Simulation summary

| compound | symmetry | functional | remark | magnetic moment [μB/atom] |
|---|---|---|---|---|
| RuOsAl6 | Cmmm, #65 | HSE | - | 0.00 |
| Al2Si4O10(O2) | P-1, #2 | r²SCAN+rVV10 | - | 0.00 |
| Ba2SrC6F5 | P3m1, #156 | r²SCAN | - | 0.00 |
| PaUTi | P-6m2, #187 | r²SCAN | - | 0.00 |
| CsNiTe | Pnma, #62 | r²SCAN | the magnetic order is undecided | 0.00 |
| germania (GeO2) | I41/amd, #141 | GGA-PBEsol | - | 0.00 |
| LiScMo3O8 | P63mc | r²SCAN+U | - | 0.00 |
| InSiAsO6 | P42nm, #102 | HSE | - | 0.00 |
| Pd3SnO8 | P21/c, #14 | r²SCAN | - | 0.00 |
| (SOF3)(BF4) | P3m1, #156 | HSE06+D3 | - | 0.00 |
| Nb4As3Te2 | R3m, #160 | optB86b-vdW | - | 0.00 |
| Sc2Ti5Ge2N10 | P-3m1, #164 | r²SCAN+rVV10 | - | 0.00 |
| CdBi4 | P21/c, #14 | r²SCAN | - | 0.00 |
| CdI2-type titanium ditelluride | - | optB86b-vdW | - | 0.00 |
| DyCuAu | I4mm, #107 | GGA-PBEsol | 4f moments left out | 0.00 |
| Ta5W2Mo2B2 | Cmmm | r²SCAN | - | 0.00 |
| MnHg2In4Pb2 | P2/m, #10 | r²SCAN | - | 0.00 |
| ordered Au2Ga0.4Al6.6N7 | P3m1, #156 | GGA-PBEsol | - | 0.00 |
| Sc3S4 | I4/mmm, #139 | r²SCAN | - | 0.00 |
| BeSiSe3 | Cm, #8 | r²SCAN | - | 0.00 |
| L12 Pt3Ga | - | r²SCAN | - | 0.00 |
| FeCo4Ir | P4/mmm, #123 | r²SCAN | - | 1.95 |
| LiMn2Te3 | R3m, #160 | r²SCAN | the magnetic order is undecided | 0.67 |
| Sc2SnS4 | Pnma, #62 | r²SCAN | - | 0.00 |
| CuMg3O4 | I4/mcm, #140 | r²SCAN+U | - | 0.00 |
| AlTi7N8 | P4/mmm, #123 | r²SCAN | - | 0.00 |
| Ba3GaN3 | P63/m, #176 | r²SCAN | - | 0.00 |
| Cu2Si | P63/mmc, #194 | r²SCAN | - | 0.00 |
| CuCr2P2N5 | Cmc21 | r²SCAN+rVV10 | - | 0.00 |
| ordered CsBa0.25Sr0.75AsO3 | R3, #146 | r²SCAN | - | 0.00 |
| zinc blende cobalt(II) selenide | - | r²SCAN | - | 0.00 |
| Li3Se4 | P-1, #2 | r²SCAN+rVV10 | - | 0.00 |